DFT results

compound  space group  system  functional  volume strain εV [%]
K2ReF4Cl2  P4/mmm  at 4.5 gigapascals  DFT (PBE)  -18.70
In3GaSe3S  P3m1  at 8 gigapascals  PBE+D3(BJ)  -15.16
LiCuPbN2  P-4m2  at 12 gigapascals  DFT (PBEsol)  -9.210
BaAl2PbO6  R32  at 12 gigapascals  DFT (PBE)  -6.882
GaBAs2  R3m  at 6 gigapascals  DFT (PBE)  -6.095
CsYTi2O6  P4/mmm  at 2.5 gigapascals  DFT (PBE)  -1.446
TiNbCSi  R3m  at 10 gigapascals  DFT (PBE)  -5.100
Ti3Mo2Cu5  P3m1  at 10 gigapascals  DFT (r2SCAN)  -5.728